trigonal GaBP2 [No. 156] by PBEsol => volume 16 Å³ per atom